First-principles data

Zn4S2TeSe [#115], 3/3 superlattice by PBEsol → directionally averaged hole effective mass (harmonic mean) 0.337 m_e
CdZnSeTe [P3m1] by PBEsol → directionally averaged hole effective mass (harmonic mean) 0.186 m_e
AlGaPAs [#25], 1/1 superlattice by PBEsol → directionally averaged hole effective mass (harmonic mean) 0.212 m_e
KLiTaNbO6 [R3], 1 + 1 superlattice by PBE → directionally averaged hole effective mass (harmonic mean) 1.827 m_e
Ge4S2TeSe [#6], 1/1 superlattice by LAK (remark: doubtful: the gap is so narrow that the bands may be inverted) → directionally averaged hole effective mass (harmonic mean) 0.060 m_e
ScGaO3 [#161] by PBEsol (remark: doubtful) → directionally averaged hole effective mass (harmonic mean) 1.991 m_e
zincblende aluminum monophosphide [#216] by GLLB-SC → directionally averaged hole effective mass (harmonic mean) 0.390 m_e
AlBNP [#156] by mBJ → directionally averaged hole effective mass (harmonic mean) 0.433 m_e
Ag2YInTe4 [#17], 2/2 superlattice by PBE → directionally averaged hole effective mass (harmonic mean) 0.500 m_e
HfZrSn2S6Se2 [#156], 1/1 superlattice by rev-vdW-DF2 → directionally averaged hole effective mass (harmonic mean) 0.303 m_e
ordered AlAs0.5P0.5 [#156], 1/1 superlattice by r2SCAN → directionally averaged hole effective mass (harmonic mean) 0.364 m_e
ordered Ga0.5Al0.5P [#26] by LDA → directionally averaged hole effective mass (harmonic mean) 0.345 m_e